Relaxed structures from a DFT study of the reaction HF* → F* + H* on Si-terminated MnP-type RhSi(011) (axes b < a < c) precovered with 10.1 F per nm²

They can include metastable forms and reference structures, such as a clean host or a free molecule. Learned potentials proposed many of the starting structures, and made any amorphous part.

A slab (F16Rh48Si48), relaxed in rev-vdW-DF2 with the first 48 atoms held:
112
Lattice="13.2151 0 0 -5.5688 11.9845 0 0 0 22.5" pbc="T T F"
Si 12.645 1.027 6
Si 5.431 1.414 6
Si 7.949 4.023 6
Si 0.735 4.41 6
Si 3.253 7.019 6
Si 9.255 7.406 6
Si -1.443 10.016 6
Si 4.559 10.403 6
Rh 10.353 0.718 6.726
Rh 1.421 2.201 6.726
Rh 5.657 3.714 6.726
Rh 9.94 5.197 6.726
Rh 0.961 6.71 6.726
Rh 5.244 8.194 6.726
Rh -3.735 9.707 6.726
Rh 0.548 11.19 6.726
Rh 3.475 0.243 6.992
Rh 7.711 1.756 6.992
Rh -1.221 3.239 6.992
Rh 3.015 4.752 6.992
Rh 7.298 6.235 6.992
Rh -1.681 7.748 6.992
Rh 2.602 9.231 6.992
Rh 6.838 10.744 6.992
Si 3.701 2.543 7.718
Si 9.702 2.93 7.718
Si -0.995 5.539 7.718
Si 5.006 5.926 7.718
Si 7.524 8.535 7.718
Si 0.31 8.922 7.718
Si 2.828 11.531 7.718
Si -4.386 11.918 7.718
Si 0.161 2.173 8.795
Si 6.162 2.559 8.795
Si 8.68 5.169 8.795
Si 1.466 5.556 8.795
Si 3.984 8.165 8.795
Si -3.23 8.552 8.795
Si -0.712 11.161 8.795
Si 5.289 11.548 8.795
Rh 6.848 0.35 9.521
Rh 11.084 1.863 9.521
Rh 2.152 3.346 9.521
Rh 6.388 4.859 9.521
Rh -2.544 6.343 9.521
Rh 1.692 7.856 9.521
Rh 5.975 9.339 9.521
Rh -3.004 10.852 9.521
Rh 4.234 1.391 9.717
Rh 8.424 2.911 9.737
Rh -0.46 4.383 9.737
Rh 8.038 7.38 9.738
Rh 3.342 10.366 9.748
Rh 3.762 5.939 9.753
Rh -0.936 8.93 9.764
Rh 7.55 11.888 9.757
Si 9.127 0.706 10.497
Si 1.924 1.085 10.452
Si 4.434 3.695 10.478
Si 10.463 4.085 10.47
Si -0.269 6.698 10.482
Si 5.765 7.106 10.51
Si 1.063 10.098 10.524
Si 8.258 9.7 10.559
Si 6.972 3.782 11.638
Si 2.232 6.743 11.624
Si 4.677 9.423 11.649
Si -2.464 9.737 11.601
Si 5.624 0.399 11.661
Si 11.664 0.726 11.695
Si 0.882 3.414 11.706
Si 9.354 6.587 11.652
Rh 7.118 6.067 12.145
Rh 2.407 9.035 12.139
Rh 3.299 0.164 12.173
Rh 11.759 3.037 12.163
Rh 2.977 4.49 12.161
Rh -1.734 7.471 12.2
Rh 6.662 10.418 12.212
Rh 7.647 1.551 12.258
Rh 0.738 1.17 12.401
Rh 9.257 4.216 12.416
Rh 4.44 7.027 12.408
Rh -0.289 10.051 12.42
Rh 5.013 2.665 12.484
Rh 0.347 5.736 12.471
Rh 4.143 11.744 12.484
Rh 8.874 8.87 12.616
Si 9.842 2.045 13.313
Si 2.727 2.259 13.287
Si 4.854 4.819 13.686
Si -2.416 5.621 13.659
Si 0.111 7.837 13.735
Si -3.528 10.883 13.766
F 6.396 5.304 14.177
F 1.65 8.374 14.189
Si 7.271 0.402 14.277
F 5.246 8.139 14.325
Si 6.368 9.377 14.286
F 0.505 11.239 14.341
F -1.216 4.814 14.445
F -4.67 11.588 14.691
F 7.651 8.536 14.85
F 2.921 11.443 14.798
F 10.02 2.021 14.913
F 2.568 2.373 14.882
F 9.951 6.197 14.898
F -2.542 10.296 14.9
F 4.204 4.832 15.151
F -0.463 7.729 15.227
F 6.889 1.343 15.504
F 5.889 10.28 15.506
